Task: estimate the DFT-HSE06 result for Ca3PdV12O32 (P-1).
Answer: volume 13.3 Å³/atom